## Cs2PbCl2Br2 (I4/mmm), (001) surface, 8.9 Å film
HSE06 hybrid DFT results
surface energy: 0.1 J/m²

## Ti5Sb (Cmmm)
HSE06 hybrid DFT results
remark: doubtful: it includes the strain energy of another functional's geometry
formation energy: -0.3 eV per atom

## VCo3Ni4(1 0 0) surface (I4/mmm), film thickness 3.4 Å
PBEsol+SOC results
remark: doubtful
density of states within about 0.2 eV of the Fermi level: 1.552 states/eV per atom
largest spin moment on one atom: 1.857 μB
largest orbital moment on one atom, in size: 0.098 μB

## 4H-ZnS (P6_3mc), nickel incorporated on the zinc sublattice (site 2 of 2), substitution level 1/16
PBEsol+SOC results
net spin moment of the cell: 2.002 μB
largest spin moment on one atom: 1.204 μB
largest orbital moment on one atom, in size: 0.266 μB